Simulation summary

Task: estimate the r2SCAN meta-GGA result for CdPbAgO4 (space group Imma).
Answer: nearest-neighbour bond length d(Ag–O) 2.17 angstrom, nearest-neighbour bond length d(Pb–O) 2.19 angstrom and nearest-neighbour bond length d(Cd–O) 2.20 angstrom

Q: What does r²SCAN+rVV10 give for InCu2Bi2O4Te2 (space group I4/mmm)?
A: The number of electrons in occupied 5s states per Te atom is 1.8, the occupied Te 5s band center relative to the Fermi level is -11.73 eV, the number of electrons in occupied 5p states per Te atom is 4.7 and the occupied Te 5p band center relative to the Fermi level is -3.26 eV.

Q: What does r2SCAN meta-GGA give for Au3AcSi (space group I4mm)?
A: The mean atomic volume is 21.9 Å^3/atom.

Task: estimate the r2SCAN meta-GGA result for RhPt4B3 (space group Cc).
Answer: Rh 4d PDOS at EF (states/eV/Rh atom) 0.56, Pt 5d PDOS at EF (states/eV/Pt atom) 0.20 and B 2p PDOS at EF (states/eV/B atom) 0.19

Task: estimate the r²SCAN+U result for NpRb4I7 (space group C2/m).
Answer: nearest-neighbour bond length d(Np–I) 3.10 angstrom and nearest-neighbour bond length d(Rb–I) 3.58 angstrom

Q: What does r²SCAN+rVV10 give for Y2GeTe4 (space group C2/m)?
A: The elastic constant C46 is 5.4 GPa.

Q: What does r2SCAN meta-GGA give for TcLa2O5 (space group I4/m)?
A: The m*_DOS (electrons) is 11 m_e, the CB effective density of states at room temperature is 9.3e+20 per cm³, the ΔE to next CB is 0.40 eV, the mh* is 4.3 m_e, the mdh* is 15 m_e and the VB effective density of states at room temperature is 1.5e+21 per cm³.

Q: What does r²SCAN+U give for FeNi2SbO6 (space group R3)?
A: The number of electrons in occupied 5p states per Sb atom is 1.0, the normalized first moment of the occupied Sb 5p projected density of states about the VBM is -5.24 eV, the number of electrons in occupied 2p states per O atom is 5.1 and the normalized first moment of the occupied O 2p projected density of states about the VBM is -3.10 eV.